Simulation summary

| Crystal | System | Method | Remark | Result |
|---|---|---|---|---|
| (0001) face of beta-Si₃N₄ carrying 6.0 NH₂ sites and 6.0 NH sites per nm² | band of the symmetric Si-Cl stretch of Cl bonded to Si (mixed with the skeletal bend at SiH bonded to two Cl and N; one mode per cell) at the reacting site after the step N-H* + SiHCl3 → N-SiHCl2* + HCl, 1.5 nm² cell | r²SCAN+rVV10 | such values missed their lab check in r2SCAN+rVV10; the product may have lower forms; less sure, as it couples to atoms that were held | harm. freq. 506 cm⁻¹; harmonic frequency ω of the deuterated analog (D for H) 499 cm⁻¹ |
| a-InGaZnO (In:Ga:Zn = 1:2:1) | O atom (bonded to 1 In, 2 Ga and 1 Zn; 3.58 Å from the defect) at interstitial H (charge -1; as a hydroxyl; nearest metals In at 2.5 Å, Zn at 2.6 Å, In at 2.7 Å, In at 2.7 Å and Zn at 2.8 Å) | HSE06 on r²SCAN geometries | such values missed their lab check; a learned potential made the glass; it may ionize in a larger cell; metals trap two of the electrons, and in HSE06 such forms are almost never as stable as charge +1; includes a lasting rearrangement of the glass | ¹⁷O quadrupolar coupling constant C_Q 2.95 MHz |
| solid C4H10BCl3O (SMILES CC[O+](CC)[B-](Cl)(Cl)Cl) | molecular crystal, space group Pbcn, 8 formula units per primitive cell | r²SCAN+rVV10//rev-vdW-DF2 | the same calculation in rev-vdW-DF2 missed its lab check on differences between like compounds | static-lattice sublimation energy 100.7 kJ mol⁻¹; enthalpy change on sublimation at 298 K 95.9 kJ mol⁻¹ |
| zincblende GaP | Mg–O defect pair (Mg_Ga–O_P), charge -2, Cs symmetry, local vibrational mode: the 2nd highest of 4, shared by the defect's O and Mg | RPBE at r²SCAN's lattice | - | ω_harm (64-site cell, 1 k-point) 492 cm⁻¹ |
| a single Ti adatom on Cu(110) under 3% of biaxial tension | - | transition-state theory on RPBE with r²SCAN+rVV10's prefactor | not checked against measurements; the adatom is metastable, as it's lower once it enters or rearranges the surface | single-path hopping rate in the second most favorable direction at 25 °C 1.3e-10 s⁻¹; single-path hopping rate in the second most favorable direction at 100 °C 4.1e-06 s⁻¹; single-path hopping rate in the second most favorable direction at 250 °C 0.55 s⁻¹; single-path hopping rate in the second most favorable direction at 400 °C 380 s⁻¹ |
| 3C-SiC (space group F-43m) doped with 1.5×10²¹ cm⁻³ Mn occupying 3.12% of the Si sites | periodic array of neutral dopants, at the undoped r2SCAN lattice, no spin-orbit coupling | TASK on r²SCAN geometries | not checked against measurements | total magnetic moment per dopant 3 Bohr magnetons; local magnetization on Mn 3.25 Bohr magnetons; magnetic moment on the ligands of Mn -0.42 Bohr magnetons |
| aqueous conversion of [Hf(H3SiO4)2(H2O)6]²⁺ (dodecahedral, singlet, ligand bound by 2 O, protonated at O ×6) to [Hf(H3SiO4)2(H2O)5]²⁺ (pentagonal bipyramidal, singlet, ligand bound by 2 O, protonated at O ×6) | balanced by liquid water; ligand, in any protonation state: silicate | ωB97M-V/SMD//B3LYP-D4 with 12 explicit outer waters and a learned potential's vibrations | not checked against measurements; unsure by about 10 kJ/mol | change in standard Gibbs free energy at 25 °C 32.0 kJ mol⁻¹ |
| amorphous gallium-zinc oxide (5:1 Ga:Zn) | O atom (bonded to 3 Ga at 1.89 to 1.92 Å), defect-free, quenched sample 8 | r²SCAN with semicore states | such values missed their lab check; a learned potential made the glass | ¹⁷O quadrupolar coupling constant C_Q 5.83 MHz |
| gaseous Sn(O2CH) | name: (formato)tin | binary-encounter-Bethe (BEB) theory on G0W0 levels//ωB97X-D3(BJ) | not checked against measurements | total cross section for ionization by electron impact at 50 eV 9.04 Å²; total cross section for ionization by electron impact at 70 eV 9.41 Å²; total cross section for ionization by electron impact at 100 eV 9.10 Å²; total cross section for ionization by electron impact at 200 eV 7.24 Å²; total cross section for ionization by electron impact at 500 eV 4.29 Å²; total cross section for ionization by electron impact at 1000 eV 2.61 Å² |
| aqueous acid attack by H₃O⁺ on cluster-modeled AlN (Al(OH)F(H₂O)-NHAl(OH)₂(H₂O)) with hydrolytic Al-N bond rupture | 3 further explicit waters, etchant at 1 mol/L, hydrolysis | ωB97M-V/SMD//B3LYP-D4 | this method missed its lab check; includes the metal's uptake of water; the metal may hold too few waters; forms with a further bridge, which can be much lower, were left out | Gibbs free energy of the reactant complex relative to the separated reactants at 25 °C -42.6 kJ mol⁻¹; TS Gibbs energy relative to the separated reactants at 25 °C (Al-N breaks, H transfers) 30.9 kJ mol⁻¹; ΔG of the product complex vs. separated reactants (25 °C) -93.6 kJ mol⁻¹ |
| the aqueous equilibrium [Sn(C6H5O7)(H2O)]⁻ ⇌ [Sn(C6H4O7)(H2O)]²⁻ + H⁺ | ligand, in any protonation state: citrate | DLPNO-CCSD(T)/CBS//B3LYP-D4 plus ωB97M-V/SMD solvation with no outer waters and a literature proton hydration energy | the same calculation in ωB97M-V/SMD missed its lab check; the method's mean absolute error on like measurements is 4.4 log units | acid dissociation constant (pKa) at 25 °C 9.2 |
| reaction Ni(dmap)2* → Ni(dmap)* + dmap* on Al/Ni-terminated NiAl(110) precovered with 1.2 dmap per nm² | 1.64 nm² cell, dmap: 1-dimethylamino-2-propoxide | harmonic transition-state theory on RPBE//rev-vdW-DF2 | the layer has a lower arrangement that the search missed; the search may have missed a lower arrangement of the layer; any barrier to entering the layer is left out; may be too fast, as any rise to the separated fragments isn't counted; DFT didn't follow the whole path | log10 of the reactive sticking probability at 300 °C, assuming no blocking by the layer -13.8 |
| encounter complex for gas-phase conversion of TaH₃Br₂ and BH₃ into TaH₄Br and BH₂Br by ligand exchange | singlet | ωB97X-D3(BJ) | - | Mayer bond index of the additional H–B bond joining the two reactants 0.60; overall charge on the first reactant's atoms by Hirshfeld (stockholder) partitioning 0.05 e |
| bare Mo(110) | surface Mo atom (bonded to 10 Mo, and to Cl of the adsorbate; level with the adsorbate-free surface's top heavy atom; one of 6 alike) beside reacted WOCl4 (split into Cl3OW (on Mo) and Cl (on Mo)), coverage 0.89 per nm² | PBEsol ΔSCF on r²SCAN+rVV10 geometries | its lab check passed, but had no case like this; other products may be lower | binding energy of the Mo 3d5/2 photoemission line (zero at the Fermi level, calibrated using one measured line) 227.72 eV; Mo 3d5/2 binding energy shift relative to the substrate peak -0.18 eV |
| AlN(0001) partially F-terminated, 3 F to every 4 top-layer Al | recoil ejection of F from the surface, kick along the outward normal to the F atom, which has 2 F-Al bonds to the surface and lies 0.49 Å below the highest atom, 1.00 nm² cell at 0 K | r²SCAN molecular dynamics | not checked against measurements | estimated kinetic energy remaining in the outward motion of F once free of the surface, given a recoil of 8.445 eV 0.59 eV; estimated kinetic energy remaining in the outward motion of F once free of the surface, given a recoil of 10.3 eV 2.42 eV |
| cubic Y₂O₃ | F–Hf defect pair (F_O–Hf_Y), in its lowest form at each charge | DFT-HSE06 | the pair may not be bound; not checked against measurements | charge-state +2 relaxation volume, Fermi level pinned to the valence band edge -4.8 Å³; V_rel (q = +2, EF = CBM) 4.5 Å³; minimum dE_f/dε over defect orientations for biaxial tensile strain in the (001) plane, q = +2, EF at the VBM 35 meV/%; max. slope of formation energy vs. (001) biaxial tensile strain across orientational variants of the defect, q = +2, EF = VBM 55 meV/%; strain sensitivity of the defect formation energy under [110] uniaxial tensile stress, signed minimum over orientations (q = +2, Fermi level at VBM) 7 meV/%; strain coefficient of the formation energy (tension positive) for uniaxial loading along [110] with free lateral relaxation, most positive over orientations, charge +2, Fermi level at EV 22 meV/% |